Calculated properties

Formula & Symmetry & Case & Functional & Result \\
\hline
In2GaAlO6 & P-6m2 & - & WC & electron effective mass m* 0.22 mₑ \\
rhombohedral ScIn2AlO6 & R3 & - & SevenNet-l3i5 (machine-learned potential) & average volume per atom 11.7 Å³/atom \\
trigonal TiSiC2 & P3m1 & biaxial ε_∥ = -0.5%, (11-20) plane & MACE-MPA-0+D3(BJ) (machine-learned potential) & average volume per atom 11.4 Å³/atom \\
δ-HfN & - & +2.4% (001) biaxial strain, out-of-plane dimension fixed & PBEsol & density of states N(E) averaged over approximately E_F ± 0.2 eV 0.311 states/eV per atom; avg. Fermi velocity v_F 10.56 10⁵ m/s; strain energy per atom 27.63 meV atom⁻¹; half-trace of the in-plane stress tensor (compression negative) 15.50 GPa \\
Si & - & isolated sheet & WC & electron work function 4.64 eV \\
HgBe2STe2 & P3m1 & - & PET-OMat-S (machine-learned potential) & elastic tensor component C44 22.59 GPa; Poisson's ratio (Voigt–Reuss–Hill average) 0.350 \\
monoclinic IrCo2NiSi4 & Pm & - & PBEsol & formation energy per atom -0.65 eV per atom \\
cubic Mn6CdO8 & Fm-3m & - & PBE+U & lattice constant a 9.677 Å \\